cubic Y2O3 (Ia-3), Ca on Y's site next to a vacancy of O, in its lowest form at each charge by r2SCAN (remark: not checked against measurements) => (1+/0) charge transition level above the VBM 2.67 eV, dε(+1/0)/dP, referenced to the VBM -7 meV/GPa, pressure coefficient of EC − ε(+1/0) 34 meV/GPa
monoclinic Ga2O3, Bi on the Ga site, Ga site, CN = 6 (O), d_avg = 2.00 Å, M = 1 μB (q = +1), 0 μB (q = 0) by DD-r2SCAN + one-dimensional multiphonon theory with HSE06 coupling (remark: other routes probably dominate; such values missed their lab check badly, and real capture can be far faster) => direct NMP electron capture cross section, 300 K, charge state +1 6.6e-19 cm²
OH-covered amorphous SiO2 (4.1 nm⁻²), etch step (*O)3Si(OH) + HF(g) + NH3(g) → (*O)2SiF(OH) + *OH + NH3(g) (HF breaking the Si-O back bond, with NH3 as the proton's relay), initial first coordination shell of one Si: four O neighbors at 1.59, 1.61, 1.64, 1.65 Å, in-plane cell area 1.45 nm² by transition-state theory on rev-vdW-DF2//r2SCAN+rVV10 (remark: r2SCAN+rVV10 missed its lab check on barriers; one patch of a glass that a learned potential made; one site of one small amorphous model; the surface is metastable, as it has a lower form) => common logarithm of the elementary-step rate constant in s⁻¹ at 25 °C, referenced to the adsorbed state -2.9, common logarithm of the elementary-step rate constant in s⁻¹ at 250 °C, referenced to the adsorbed state 3.7, common logarithm of the elementary-step rate constant in s⁻¹ at 600 °C, referenced to the adsorbed state 7.2
atomic H adsorbed on Si-terminated CoSi2(111) precovered with 5.4 N per nm², 1.12 nm² cell by optB88-vdW//rev-vdW-DF2 (remark: the same calculation in rev-vdW-DF2 missed its lab check on clean surfaces; the surface itself rearranges; the layer rearranges into a lower form than its reference; may include a further rebuilding of the surface; the layer is metastable) => formation energy w.r.t. H2 gas -0.16 eV, shift in adsorption energy vs. the clean surface (positive if weaker) 0.15 eV
gaseous Rh(CO)4, name: tetracarbonylrhodium by G0W0@ωB97X-D3(BJ)//ωB97X-D3(BJ) (remark: not checked against measurements) => binding energy of occupied level 13 counted down from the HOMO, degenerate levels counted once 19.5 eV, binding energy of occupied level 14 counted down from the HOMO, degenerate levels counted once 19.7 eV, binding energy of occupied level 15 counted down from the HOMO, degenerate levels counted once 35.2 eV
dissociation of adsorbed CH3CH2OH into adsorbed CH3CHOH and H on C6H6-precovered Mo(110) (1.7 C6H6 per nm²), slab area 1.75 × 10⁻¹⁴ cm² per cell by r2SCAN+rVV10//rev-vdW-DF2 (remark: the same calculation in rev-vdW-DF2 missed its lab check on clean surfaces' barriers) => reaction barrier measured from the adsorbed reactant 0.64 eV, reverse reaction barrier with respect to separately adsorbed products 1.11 eV
Si-N bond breaking by H2O in the water-solvated Si(CH3)2(NH2)-NHSiH3 cluster model of SiCN, associative route in pure H₂O, 3 explicit waters in addition to the reactants by r2SCAN-D4/SMD//B3LYP-D4 (remark: this method missed its lab check) => reactant-complex free energy at 25 °C, referenced to the free reactants 12.4 kJ/mol, Gibbs free energy change for forming the intermediate adduct from the separated reactants at 25 °C 4.6 kJ/mol, G_rel of the second TS (Si–N bond rupture with 2 H transfers, 25 °C, isolated reactants = 0) 34.9 kJ/mol, product-complex free energy at 25 °C, referenced to the free reactants -24.4 kJ/mol
β-phase Si3N4(0001) with mixed surface termination, 6.0 NH2 plus 6.0 NH per nm², etch step (*N)2TiF2 + HF(g) + H2O(g) → (*N)TiF3 + *NH + H2O(g) (HF breaking the Ti-N back bond, with H2O as the proton's relay; once the site has reacted with 1 HF; Ti in place of the reacting Si atom; the site also has a dative bond to *NH2), periodic surface cell, 1.50 nm² in area by HSE06-D3(BJ)//r2SCAN+rVV10 (remark: not checked against measurements; a better way to the gas may need less) => energy of the desorbed gaseous product relative to its adsorbed state 0.50 eV
adsorbate-free Al(111) surface, ordered monolayer of the alcohol C12H26O (R-OH → RO* + ½ H2, R = dodecyl), Γ = 4.15 molecules nm⁻², 2/cell by BEEF-vdW on rev-vdW-DF2 geometries (remark: not checked against measurements) => work function Φ of the uncoated substrate 4.27 eV
gaseous Fe(allyl), name: (allyl)iron by binary-encounter-Bethe (BEB) theory on G0W0 levels//ωB97X-D3(BJ) (remark: not checked against measurements; a ground state's spin is unsure) => electron-impact ionisation rate coefficient for Maxwellian electrons at kT = 2 eV 1.2e-15 m³/s, electron-impact ionisation rate coefficient for Maxwellian electrons at kT = 3 eV 5.7e-15 m³/s, electron-impact ionisation rate coefficient for Maxwellian electrons at kT = 5 eV 2.5e-14 m³/s, electron-impact ionisation rate coefficient for Maxwellian electrons at kT = 10 eV 1e-13 m³/s
rearranged form of amorphous Al2O3 with OH, then modified (OH replaced by Cl: 5.4 per nm²), recoil ejection of AlCl from the surface, kick along the outward normal to the group fragment of 1 Al and 1 Cl as a whole with ligands that it shared with its neighbours, which has 3 Al-O and 1 Cl-Al bonds to the surface and whose Al lies 3.80 Å below the highest atom, 1.11 nm² cell at 0 K by HSE06 on r2SCAN geometries (remark: not checked against measurements; a learned potential made the glass) => frozen-atom removal energy (to take neutral fragment of 1 Al and 1 Cl far away with every atom frozen) 12.16 eV
CuAl2 (I4/mcm, No. 140), pair of carbon and fluorine interstitials, theta-phase crystal structure, 96 atomic sites per supercell by PBEsol on rescaled r2SCAN geometries (remark: not checked against measurements; the interaction reaches far, so further shells and periodic images may matter; only an order of magnitude, with no vibrational entropy) => log₁₀ Keq for the pairing reaction X + Y ⇌ XY at 100 °C (dilute limit, concentrations normalized per host atom) 4.2, log₁₀ Keq for the pairing reaction X + Y ⇌ XY at 400 °C (dilute limit, concentrations normalized per host atom) 2.9